Formula, System, Functional, Remark, Result
zinc-blende gallium phosphide, "Nb replacing Ga (Nb_Ga), most stable configuration of each charge state", hybrid DFT (HSE06), the spin is unsure; not checked against measurements, "relaxation volume ΔV_rel of the -1 charge state, Fermi energy at the valence band edge 6.2 Å³; relaxation volume at charge -1, Fermi level at the bottom of the conduction band 9.5 Å³; minimum dE_f/dε over defect orientations for biaxial tensile strain in the (001) plane, q = -1, E_F at the VBM -53 meV/%; max. slope of formation energy vs. (001) biaxial tensile strain across orientational variants of the defect, q = -1, E_F = VBM -11 meV/%; strain derivative of the defect formation energy for uniaxial stress along [110] (tensile strain positive), charge state -1, E_F at the VBM, minimum over defect orientations -26 meV/%; formation energy change per unit tensile strain under [110] uniaxial stress, highest value over orientations, q = -1, E_F at the valence band maximum -5 meV/%"
fluorine-passivated Si(100)-2×1 surface with one fluorine atom on each dimer atom, "etch step F2(g) → F (on a further Si) + F (on the site's neighbour Si and the site's own Si), with the surface's Si-Si (the named bond) parted (the first reaction of F2 near the Si-Si back bond of (*Si)2(*SiF)SiF; biaxially strained by -2%), periodic slab with a lateral area of 1.14 nm²", r2SCAN+rVV10, -, ZPE correction to the activation energy from the adsorbed state -0.01 eV; ZPE correction to the transition-state energy relative to the separated reactants -0.01 eV; vibrational zero-point correction to ΔE_ads of the unreacted molecule 0.01 eV; ZPE correction to the reaction energy (separated reactants → product) 0.05 eV